Task: estimate the DFT (PBEsol) result for La₅SnTe₄ (space group I4/m).
Answer: bulk elastic modulus 59 GPa

Q: What does hybrid DFT (HSE06) give for Ti₂V₃Fe (space group R3̄m)?
A: The bulk elastic modulus is 196 GPa.

Task: estimate the DFT (PBEsol) result for SrCuGa₂Al (space group I4̄m2).
Answer: bulk elastic modulus 68 GPa

Q: What does DFT (PBEsol) give for Ca2Ir4InGe3 (space group P-4m2)?
A: The bulk elastic modulus is 142 GPa.

Q: What does MACE-MPA-0 (machine-learned potential) give for Sc3InS6 (space group R3)?
A: The bulk elastic modulus is 76 GPa.

Q: What does PET-OMat-S (machine-learned potential) give for TaTi₃Mo₅ (space group Cm)?
A: The bulk elastic modulus is 180 GPa.

Task: estimate the DFT (PBEsol) result for SrAl2O4 (space group C2).
Answer: bulk elastic modulus 80 GPa

Q: What does PET-OMat-S (machine-learned potential) give for Fe13CoIr2 (space group P4/mmm)?
A: The bulk elastic modulus is 154 GPa.

Task: estimate the DFT (r2SCAN) result for Ga₂SiS (space group I4̄2d).
Answer: bulk elastic modulus 68 GPa

Q: What does PET-OMat-S+D3(BJ) (machine-learned potential) give for AsSeCl (space group C2/m)?
A: The bulk elastic modulus is 23 GPa.

Q: What does SevenNet-0 (machine-learned potential) give for V4NiGa (space group Cmmm)?
A: The bulk elastic modulus is 190 GPa.

Q: What does PET-MAD-S 1.6 (machine-learned potential) give for Ta₃MoGa₂C₂ (space group P3m1)?
A: The bulk elastic modulus is 173 GPa.